Simulation summary

Task: estimate the DFT-r2SCAN result for Mo on Si's site in 3C-SiC [F-43m] (charge +2).
Answer: Mo self-force constant (same in all directions) 33.8 eV/Å²

Task: estimate the DFT-PBEsol result for a substitutional Mo dopant in diamond (C) (charge +1, 1 unpaired electron) (remark: rough, as its electronic state depends on the k-points; sensitive to a small gap between the defect's levels).
Answer: on-site force constant of Mo along the softest direction 32.3 eV/Å², middle eigenvalue of the on-site force-constant matrix of Mo 44.1 eV/Å² and on-site spring constant k_max of molybdenum in the direction of greatest stiffness 44.7 eV/Å²

Q: What does DFT-HSE06 give for Mo on Zn's site in wurtzite ZnO [P63mc] (charge +4) (remark: rough, as an atom is too loosely held to be harmonic)?
A: The on-site force constant of Mo along the softest direction is 53.4 eV/Å², the middle eigenvalue of the on-site force-constant matrix of Mo is 59.0 eV/Å² and the on-site spring constant k_max of molybdenum in the direction of greatest stiffness is 59.0 eV/Å².

Q: What does DFT-HSE06 give for a substitutional Mo impurity at the B site in zinc-blende BP (charge -1) (remark: from a small supercell, whose images affect the defect strongly)?
A: The Mo self-force constant (same in all directions) is 29.6 eV/Å².